DFT results

crystal	theory	remark	forward activation energy from the local minimum immediately preceding the transition state [eV]	activation energy for the back reaction from the local minimum just after the saddle point [eV]
scission of surface-bound CH2OH into surface-bound CH2 and OH on Ir(100)	non-spin-polarized r2SCAN+rVV10//rev-vdW-DF2 in VASP	the same calculation in rev-vdW-DF2 missed its lab check; these minima needn't be the lowest	0.605	1.406